## dehydrated surface of amorphous SiO₂ bearing strained, exposed Si centers and 1.4 free OH groups per square nanometer, reaction O-H* + SiHCl3 → O-SiHCl2* + HCl, lateral cell area: 1.45 nm²
r²SCAN+rVV10 results
remark: one patch of a glass that a learned potential made; the slab has a lower form
Bader partial charge on the reacting O atom in the transition-state structure: -1.57 e
Bader partial charge on the reacting H atom in the transition-state structure: 0.64 e
Bader partial charge on the reacting Si atom in the transition-state structure: 2.98 e
Bader partial charge on the reacting Cl atom in the transition-state structure: -0.71 e